Simulation summary

Crystal	Functional	Result	lab value
bcc elemental barium	rVV10	unit-cell parameter a 4.928 Å	a = 5.01 Å (bcc, 298 K)
titanium tin carbide MAX phase	OFR2	unit-cell parameter a 3.155 Å; unit-cell edge length c 13.642 Å	a = 3.163, c = 13.679 Å (211 MAX phase)